Computed values

gas-phase reaction C6H5NH2 + Si(O)(OSiH3)2 → Si(OH)(OSiH3)2(NHC6H5), second reactant: a molecular model of a silanone, which is an Si=O; surface modeled: silica by ωB97M-V//ωB97X-D3(BJ) (remark: not checked against measurements) -> heat of reaction ΔH at 298 K -263.2 kJ mol⁻¹, ΔG$_{rxn}$ (100 °C, 1 bar) -196.0 kJ mol⁻¹, ΔG$_{rxn}$ (200 °C, 1 bar) -177.6 kJ mol⁻¹, ΔG$_{rxn}$ (300 °C, 1 bar) -159.4 kJ mol⁻¹, ΔG$_{rxn}$ (400 °C, 1 bar) -141.3 kJ mol⁻¹
gas-phase reaction CH3CH2CH2CH2CH3 → CH3CH2CH2CHCH2 + H2 by r²SCAN+rVV10//PBE0-D3(BJ) (remark: not checked against measurements) -> ΔH$_{rxn}$ at 298 K 133.4 kJ mol⁻¹
gas-phase reaction Al(CH3O)Cl2 → Al(CH3O)Cl + Cl by ωB97M-V//PBE0-D3(BJ) (remark: not checked against measurements) -> ΔH$_{rxn}$ at 298 K 497.3 kJ mol⁻¹
gas-phase reaction WCl6 + H2 → WHCl5 + HCl by r²SCAN-D4//PBE0-D3(BJ) (remark: not checked against measurements) -> heat of reaction at 298 K (ΔH, negative if exothermic) 93.6 kJ mol⁻¹